First-principles data

DFT-HSE06 gives Si_Hf in m-HfO2 (charge +1, spin 1/2, about C1 symmetry, nucleus: Hf with 7 O at 2.03 to 2.27 Å, 2.15 Å from the atom with the most spin) a net spin on the atom (in its Voronoi cell) of -0.003 electrons and a net d spin on the atom (in its PAW sphere) of -0.004 electrons.
r2SCAN on HSE06 geometries predicts that a nearest-neighbor P_C–V_C pair in 4H-SiC (P63mc) (4H polytype, charge 0, spin 1/2, on the hexagonal site of C and the quasi-cubic site of C, about Cs symmetry, nucleus: C with 4 Si at 1.87 to 1.95 Å, 3.58 Å from the atom with the most spin, mean of 2 alike) (remark: this charge is never the stable one) has a net spin on the atom (in its Voronoi cell) of 0.033 electrons.
DD-PBE0 on HSE06 geometries predicts that a nearest-neighbor Zn_Si–F_i pair in diamond cubic Si (Fd-3m) (charge 0, spin 1/2, about Cs symmetry, nucleus: Si with 1 Zn at 2.32 Å and 3 Si at 2.32 to 2.35 Å, 4.12 Å from the atom with the most spin, mean of 2 alike) has a net spin on the atom (in its Voronoi cell) of 0.044 electrons.
r2SCAN on HSE06 geometries predicts that C_i in beta-Si3N4 (charge +3, spin 1/2, about Cs symmetry, nucleus: C with 3 N at 1.41 to 1.43 Å and 2 Si at 2.18 Å, part of the defect and with the most spin) has a net spin on the atom (in its Voronoi cell) of 0.553 electrons.
DFT-HSE06 predicts that a nearest-neighbor As_Si–N_O pair in α-quartz SiO2 (charge -1, spin 1/2, about C1 symmetry, nucleus: Si with 4 O at 1.61 to 1.62 Å, 3.14 Å from the atom with the most spin) (remark: this charge is never the stable one) has a net spin on the atom (in its Voronoi cell) of 0.005 electrons, a net s spin on the atom (in its PAW sphere) of 0.003 electrons, a net p spin on the atom (in its PAW sphere) of 0.003 electrons and a net d spin on the atom (in its PAW sphere) of 0.001 electrons.